First-principles data

Within r2SCAN+rVV10 shifted to the HSE06 gap, Li2Te2O5 (space group P21/c, no. 14) is found to have an energy at which direct absorption first reaches 1 per micrometre of 4.56 eV, a computed absorption onset relative to the band gap of 0.11 eV, an energy at which direct absorption first reaches 10 per micrometre of 4.87 eV, a direct absorption coefficient at 589 nm of 0.00 per μm and a theoretical maximum power conversion efficiency of a 0.5 μm thick solar cell from direct absorption of 0.0 %. Within r2SCAN+rVV10 shifted to the HSE06 gap, Bi(HSeO3)(SeO3) (space group Cc, no. 9) is found to have an energy at which direct absorption first reaches 1 per micrometre of 5.04 eV, a computed absorption onset relative to the band gap of 0.16 eV, an energy at which direct absorption first reaches 10 per micrometre of 5.30 eV, a direct absorption coefficient at 589 nm of 0.00 per μm and a theoretical maximum power conversion efficiency of a 0.5 μm thick solar cell from direct absorption of 0.0 %. Within r2SCAN+U shifted to the HSE06 gap, Ruddlesden–Popper Sr2FeO3F is found to have an energy at which direct absorption first reaches 1 per micrometre of 3.97 eV, a computed absorption onset relative to the band gap of 0.13 eV, an energy at which direct absorption first reaches 10 per micrometre of 4.12 eV, a direct absorption coefficient at 589 nm of 0.00 per μm and a theoretical maximum power conversion efficiency of a 0.5 μm thick solar cell from direct absorption of 0.0 %. Within r2SCAN shifted to the HSE06 gap, BaInF6 (space group P2/c) is found to have an energy at which direct absorption first reaches 1 per micrometre of 3.14 eV, a computed absorption onset relative to the band gap of 0.07 eV, an energy at which direct absorption first reaches 10 per micrometre of 3.19 eV, a direct absorption coefficient at 589 nm of 0.00 per μm and a theoretical maximum power conversion efficiency of a 0.5 μm thick solar cell from direct absorption of 3.1 %.